Calculated properties

Q: What does PBE give for anatase TiO2 (I41/amd)?
A: The electron effective mass is 0.58 m_e.
In the lab, it shows an electron mass of 1 m_e (anatase, single crystal).

Q: What does PBE give for WZrSi2O8 (Pm)?
A: The density is 6.321 g/cm³, the mean distance to the nearest neighbour is 1.863 Å, the lattice constant a is 4.592 Å, the lattice constant b is 2.806 Å, the lattice constant c is 9.365 Å and the β of the conventional cell is 90.39 °.